HSEsol predicts that VAu5 intermetallic (P2/m) (+1.5% (001) biaxial strain) has a magnetic moment of 0.00 μ_B/atom.
HSE06 gives sodium iron oxide (NaFeO3) (R-3c) (remark: not the ground state) a magnetic moment of 0.00 μ_B/atom.